Simulation summary

CaPuO4 (space group R-3m), (11-20) surface, 3.8 Å film by GGA-PBEsol => VBM depth below vacuum 4.15 eV
YbCuSb (space group Cmc2₁, No. 36), arsenic atom occupying an antimony lattice site (As_Sb), 1 in 8 by HSE (remark: doubtful: the cells may differ in a second way, such as a distortion that only some of them made, so their differences needn't come from the stated change) => density of states within about 0.4 eV of the Fermi energy 0.064 states/eV per atom
In₃Al₄P₆As (space group Cm, No. 8), lead atom occupying an aluminum lattice site (Pb_Al) (site 3 of 4), 1 in 12 by r²SCAN => lattice constant a 13.40 Å, lattice parameter b 4.057 Å, lattice constant c 12.12 Å, mean dopant–neighbour distance over the 4 closest atoms 2.723 Å, lattice volume change on a per-atom basis 1.993 %
thallium trichlorostannate (TlSnCl₃) (space group R3̄, No. 148), neutral thallium vacancy defect (Vac_Tl), 30-atom cell, from the pure elements by r2SCAN+rVV10 => formation energy 2.15 eV
Ba₂SrAg (112̄0) (space group R3m, No. 160), 9.0 Å film by HSE (remark: doubtful: it includes the strain energy of another functional's geometry) => specific surface energy 0.36 J/m²
YZnSbO (space group P4/nmm, No. 129) by MACE-MPA-0 (machine-learned potential) (remark: without LO-TO splitting) => maximum zone-center phonon frequency (no LO-TO splitting) 419 cm⁻¹
Hf₄MoPd (space group P4/mmm, No. 123) by rMS-RPBEl (remark: doubtful: it includes the strain energy of another functional's geometry) => enthalpy of formation -0.24 eV per atom
Hf4ZrTiN6 (space group P3), neutral N vacancy, 36-atom cell by r²SCAN => density of states within about 0.4 eV of the Fermi energy 0.294 states/eV per atom
Mg₃Ga₂Al (010) (space group Ibam, No. 72), 14.2 Å film by TASK (remark: doubtful) => work function 3.02 eV
Sb₆S₂Se₂Te₅ (space group C2/m, No. 12) by r2SCAN+D3(BJ) => lattice constant a 21.42 Å, lattice parameter b 4.140 Å, lattice constant c 10.49 Å, β (conventional cell) 104.2 deg
D024 ZrPt₃, hafnium atom occupying a zirconium lattice site (Hf_Zr) (site 2 of 2), 1 in 8 by TM => density of states within about 0.4 eV of the Fermi energy 0.206 states/eV per atom
corundum-type divanadium trioxide (space group R3̄c, No. 167) by r2SCAN-L => density of states within about 0.4 eV of the Fermi energy 0.612 states/eV per atom, spin polarization near the Fermi level 93.38 %, largest atomic spin magnetic moment 1.882 Bohr magnetons [experimental value: ordered moment 1.2 μB (for V)]
ScRh₆Ga₅ (space group Cmmm, No. 65) by MS0 => density of states within about 0.4 eV of the Fermi energy 0.350 states/eV per atom
Ir2As2TeSe (space group P21) by SCAN0 (remark: doubtful: it includes the strain energy of another functional's geometry) => energy of mixing ΔE_mix (reference states: IrAsTe and IrAsSe, both in space group P213) 29.73 meV per atom
BeHgZn₂Te₄ (space group I4̄, No. 82), neutral lithium interstitial defect (Liᵢ), 32-atom cell, from the pure elements by r²SCAN => formation energy 0.25 eV
YbCuAs₂ (space group P4/nmm, No. 129), tin atom occupying an arsenic lattice site (Sn_As) (8-fold site), 1 in 16 by r2SCAN+SOC => density of states within about 0.4 eV of the Fermi energy 2.244 states/eV per atom
chalcopyrite AgInSe2 (space group I-42d), (110) surface, 4.3 Å film by GGA-PBEsol => electron affinity (EA) 4.02 eV
CaPd₃Bi (space group Imma, No. 74), neutral palladium on the bismuth site (Pd_Bi), 30-atom cell, from the pure elements by GGA-PBEsol => formation energy 0.65 eV
Mn₄PdNi₅ (space group Pmmm, No. 47) by HSE12 (remark: doubtful: it relaxed to a cell whose proportions differ from the given one's by over 8%) => calculated electronic band gap 0.00 eV
Ni₂SnAs (space group Pmmn, No. 59) by r²SCAN => enthalpy of formation -0.29 eV per atom
Ag₁₄GaSn (space group Amm2, No. 38), neutral silver vacancy defect (Vac_Ag) (site 1 of 7), 32-atom cell, from the pure elements by PET-OMat-S (machine-learned potential) => formation energy 0.83 eV
In₅P₄As (100) (space group I4̄, No. 82), 14.0 Å film by r²SCAN => specific surface energy 0.95 J/m²
rock-salt lead monosulfide, selenium atom occupying a sulfur lattice site (Se_S), 12.5% Se by WC => calculated occupied-unoccupied gap 0.146 eV
Sc₃InAl₄N₈ (space group Pm, No. 6), oxygen atom occupying a nitrogen lattice site (O_N) (site 3 of 8), 4.17% O by r2SCAN+D3(BJ)-ATM => calculated largest Eg near the Fermi energy 2.026 eV, calculated occupied-unoccupied gap 0.173 eV
TiMo₅Ge₂ (space group P4̄m2, No. 115) by r²SCAN => lattice constant a 4.958 Å, lattice constant c 4.889 Å
Co₂NiAl₅ (100) (space group I4mm, No. 107), 4.0 Å film by HSE12 (remark: doubtful: it includes the strain energy of another functional's geometry) => specific surface energy 1.59 J/m²
HfZrTi2S8 (space group P2/m) by r2SCAN+D3(BJ) => directionally averaged hole effective mass (harmonic mean) 0.645 mₑ, median of the optical transition energies 3.020 eV
CuCdHgAlS4 (space group I-4) by GGA-PBEsol => directionally averaged hole effective mass (harmonic mean) 0.320 mₑ, shear modulus (VRH average) 24.37 GPa, aggregate Young's modulus Y (VRH) 65.84 GPa, elastic tensor component C11 94.38 GPa, elastic tensor component C12 64.02 GPa, elastic tensor component C13 63.87 GPa
LaRhPdSbAs (100) (space group P4/nmm, No. 129), 17.9 Å film by GGA-PBEsol => density of states within about 0.2 eV of the Fermi energy 0.537 states/eV per atom
Cd4Se3Te (space group R3m) by r²SCAN => cell volume per atom 30.4 Å3/atom
HfIrAl5 (space group P4/mmm), Nb substituting for Hf, 1 in 4 by r2SCAN+SOC => substitutional energy 0.62 eV
Ba₂Au₃Sn₄Ge (space group P4̄m2, No. 115), neutral gold vacancy defect (Vac_Au) (4-fold site), 30-atom cell, from the pure elements by GGA-PBEsol => formation energy 1.15 eV